HSE06+D3 gives covellite CuS in P63/mmc a calculated bandgap of 0.0 eV.
In experiments on Ni2NbSn (Fm-3m), the Debye temperature is 206 K (Heusler). LDA gives full-Heusler Ni₂NbSn a longitudinal sound speed of 5.18 km/s, a S-wave velocity V_S of 2.07 km/s and a characteristic Debye temperature Θ of 277 K.